Computed values

Within r2SCAN, Co4Ni2Pt3 [C2/m] is found to have a mean distance from Ni to its 12 nearest neighbours of 2.595 Å and a mean distance from Co to its 12 nearest neighbours of 2.591 Å.